Calculated properties

1. zincblende SZn: the RPA on the bulk modulus (on r2SCAN's orbitals) bulk modulus by the RPA 79.4 GPa; vs experiment: bulk modulus = 77.1 GPa (sphalerite, 298 K, adiabatic, from single-crystal constants)
2. BaFe2O4 [Cmc2_1]: HSE theoretical least direct gap 4.69 eV
3. BrK [Pm-3m]: HSE theoretical least direct gap 5.49 eV; vs experiment: BrK (NaCl structure, Fm-3m): band gap = 7.5 eV (approximate value)
4. HfPTi [Pnma]: r²SCAN bulk modulus 165 GPa